{"compound": "Ba2Cu4Zn5", "space_group": "No. 12", "method": "HSE06 hybrid DFT", "remark": "doubtful: it includes the strain energy of another functional's geometry", "heat of formation [eV/atom]": -0.08}
{"compound": "ordered Ga0.5Al0.5P0.75As0.25", "space_group": "No. 35", "system": "neutral P antisite on the As site, 32-atom cell, from the pure elements", "method": "r2SCAN meta-GGA", "E_form [eV]": -0.22}
{"compound": "magnesium orthovanadate", "space_group": "No. 64", "system": "Ge dopant on a vanadium site, 1 in 4", "method": "r2SCAN+D3(BJ)", "total magnetic moment per cell [μ_B]": 1, "maximum spin magnetic moment on a single atom [μ_B]": 0.319}
{"compound": "Fe3Co5", "space_group": "R-3m", "system": "Ga substituting for Co (next to 8 Co), 1 in 20", "method": "DFT (PBEsol)", "substitutional energy [eV]": -1.10}
{"compound": "PtZn3", "space_group": "Pmmn", "system": "(100) surface, 8.7 Å film", "method": "OFR2", "DOS within ~0.2 eV of E_F [states/eV per atom]": 0.330}
{"compound": "(100)-oriented CaAg2GeS4 surface", "space_group": "No. 23", "system": "6.8 Å film", "method": "HSE06 hybrid DFT", "electron affinity χ [eV]": 4.15}
{"compound": "ordered MoS0.5Se1.5", "space_group": "No. 25", "system": "neutral Mo monovacancy (site 4 of 4), 48-atom cell", "method": "r2SCAN+rVV10", "remark": "doubtful: the run may have ended in a false, metastable or unconverged electronic or spin state", "theoretical width of the largest electronic gap close to E_F [eV]": 0.248}
{"compound": "ordered Zr0.75Ti0.25Rh", "space_group": "No. 123", "system": "Hf dopant on a Zr site (12-fold site), 1 in 12", "method": "MACE-MPA-0 (machine-learned potential)", "substitutional energy [eV]": -0.21}
{"compound": "Zr3Te", "system": "film with its surfaces parallel to the (110) planes, about 10 Å thick, with Se for the outermost Te", "method": "r2SCAN meta-GGA", "E_vac − E_F [eV]": 3.63}
{"compound": "KAsS3", "space_group": "No. 4", "system": "neutral As monovacancy, 30-atom cell", "method": "r2SCAN+D3(BJ)-ATM", "theoretical width of the largest electronic gap close to E_F [eV]": 0.662, "theoretical E_LUMO − E_HOMO [eV]": 0.400}
{"compound": "RbK2P", "space_group": "No. 225", "method": "MS1", "remark": "doubtful: it includes the strain energy of another functional's geometry", "heat of formation [eV/atom]": -0.20}
{"compound": "trigonal barium disilicide", "space_group": "No. 164", "method": "DFT (PBEsol)", "DOS within ~0.4 eV of E_F [states/eV per atom]": 0.378}